Calculated properties

rev-vdW-DF2 gives Al(CH₃)Br(a) → Al(CH₃)(a) + Br(a) on the W(110) facet a dTS(Al-Br), breaking bond of 3.46 Å, an absolute value of the transition-state imaginary frequency, frozen slab of 56 cm⁻¹, a net adsorbate charge at the transition state from Bader analysis of 0.17 e and a zero-point energy correction to the forward activation energy of -0.01 eV.

rev-vdW-DF2 gives the reaction Al(CH3)BrCl* → Al(CH3)Cl* + Br* on Al-terminated γ-TiAl(110) a dTS(Al-Br), breaking bond of 3.18 Å, an absolute value of the transition-state imaginary frequency, frozen slab of 40 cm⁻¹, a net adsorbate charge at the transition state from Bader analysis of -1.24 e and a zero-point energy correction to the forward activation energy of -0.01 eV.

rev-vdW-DF2 predicts that Al(C₂H₅)₂Br(a) → Al(C₂H₅)₂(a) + Br(a) on the Al-terminated (110) face of Al₃Ta has a dTS(Al-Br), breaking bond of 5.37 Å, an absolute value of the transition-state imaginary frequency, frozen slab of 13 cm⁻¹, a net adsorbate charge at the transition state from Bader analysis of -1.07 e and a zero-point energy correction to the forward activation energy of -0.01 eV.

rev-vdW-DF2 predicts that the loss of bromine from Al(CH₃CH(CH₂)CH₃)2Br* to form Al(CH₃CH(CH₂)CH₃)2* and Br* on aluminum-terminated Al₃Ti(110) has a dTS(Al-Br), breaking bond of 3.15 Å, an absolute value of the transition-state imaginary frequency, frozen slab of 36 cm⁻¹, a net adsorbate charge at the transition state from Bader analysis of -1.13 e and a zero-point energy correction to the forward activation energy of -0.01 eV.